At the DFT-r2SCAN level, rhombohedral Li1 Pb2 Rb1 Te3 in R3m (remark: without LO-TO splitting) shows a highest-frequency Γ mode without LO–TO splitting of 329 cm-1. At the DFT-r2SCAN level, RbTaMoO6 in C2 (remark: without LO-TO splitting) shows a highest-frequency Γ mode without LO–TO splitting of 961 cm-1. At the DFT-r2SCAN level, tetragonal disodium tetrachloropalladate in P4/m (remark: without LO-TO splitting) shows a highest-frequency Γ mode without LO–TO splitting of 333 cm-1. According to r²SCAN+rVV10, tetragonal Br2 Li1 in I4/mmm (remark: without LO-TO splitting) has a highest-frequency Γ mode without LO–TO splitting of 297 cm-1. At the r²SCAN+rVV10 level, RbScSe2 in R-3m (remark: without LO-TO splitting) shows a highest-frequency Γ mode without LO–TO splitting of 278 cm-1. According to r²SCAN+rVV10, rhombohedral N2 Na1 Ta1 in R-3m (remark: without LO-TO splitting) has a highest-frequency Γ mode without LO–TO splitting of 683 cm-1. At the DFT-r2SCAN level, orthorhombic gold sesquioxide in Fdd2 (remark: without LO-TO splitting) shows a highest-frequency Γ mode without LO–TO splitting of 618 cm-1. At the DFT-r2SCAN level, tetragonal sodium hexafluorohafnate(IV) in P4_2/mnm (remark: without LO-TO splitting) shows a highest-frequency Γ mode without LO–TO splitting of 595 cm-1. According to DFT-r2SCAN, orthorhombic Be1 La2 O4 in Pnma (remark: without LO-TO splitting) has a highest-frequency Γ mode without LO–TO splitting of 759 cm-1. According to r²SCAN+rVV10, triclinic Nb1 O8 U1 V1 in P-1 (remark: without LO-TO splitting) has a highest-frequency Γ mode without LO–TO splitting of 976 cm-1. At the DFT-r2SCAN level, monoclinic Bi1 Cu2 S4 Y1 in P2/m (remark: without LO-TO splitting) shows a highest-frequency Γ mode without LO–TO splitting of 328 cm-1. At the DFT-r2SCAN level, CaTiO3 in R3c (remark: without LO-TO splitting) shows a highest-frequency Γ mode without LO–TO splitting of 831 cm-1. At the r²SCAN+rVV10 level, triclinic F5 K1 Lu1 Na1 in P-1 (remark: without LO-TO splitting) shows a highest-frequency Γ mode without LO–TO splitting of 485 cm-1. According to r²SCAN+rVV10, monoclinic Al1 Cl2 N3 in C2/m (remark: without LO-TO splitting) has a highest-frequency Γ mode without LO–TO splitting of 2317 cm-1. According to DFT-r2SCAN, TiSnO4 in P2/c (remark: without LO-TO splitting) has a highest-frequency Γ mode without LO–TO splitting of 772 cm-1. At the DFT-r2SCAN level, tetragonal thallium indium telluride (remark: without LO-TO splitting) shows a highest-frequency Γ mode without LO–TO splitting of 186 cm-1. According to r²SCAN+rVV10, NaLi3Zn2Cl8 in P1 (remark: without LO-TO splitting) has a highest-frequency Γ mode without LO–TO splitting of 396 cm-1. At the DFT-r2SCAN level, Sr7W4O19 in C2/c (remark: without LO-TO splitting) shows a highest-frequency Γ mode without LO–TO splitting of 880 cm-1. At the DFT-r2SCAN level, monoclinic Ag1 Rh1 S2 in P2_1/m (remark: without LO-TO splitting) shows a highest-frequency Γ mode without LO–TO splitting of 397 cm-1. At the r²SCAN+rVV10 level, K3Be2F7 in C2221 (remark: without LO-TO splitting) shows a highest-frequency Γ mode without LO–TO splitting of 898 cm-1. According to r²SCAN+rVV10, orthorhombic F1 O1 Pb1 Tl1 in Pmc2_1 (remark: without LO-TO splitting) has a highest-frequency Γ mode without LO–TO splitting of 498 cm-1. At the DFT-r2SCAN level, Zr(SCN)2S in P-1 (remark: without LO-TO splitting) shows a highest-frequency Γ mode without LO–TO splitting of 2107 cm-1. At the DFT-r2SCAN level, TlC2O2 in C2/m (remark: without LO-TO splitting) shows a highest-frequency Γ mode without LO–TO splitting of 1790 cm-1. According to r²SCAN+rVV10, rhombohedral K2LiAlF6 (remark: without LO-TO splitting) has a highest-frequency Γ mode without LO–TO splitting of 693 cm-1.